Computed values

With DFT (PBEsol), we obtain for orthorhombic Mo2Si8TaZr (C222) an atomic volume of 14 Å³ per atom.